* Nb3Al [Pm-3n, #223], freestanding 0.86-nm-diameter nanowire oriented along the [110] direction, 24 atoms per repeat, as Al6Nb18, 300 K, current along the wire: RPBE on rescaled r2SCAN geometries (remark: not checked against measurements; functionals differ widely on its moments) ballistic conductance 1.27 G₀, ballistic conductance per cross-sectional area 0.169 ×10¹⁵ S/m², ratio to the bulk's ballistic conductance per area 0.171, ratio to the bulk's conductivity (at the same constant relaxation time) 0.0519, share of the ballistic conductance in the majority spin channel 43 %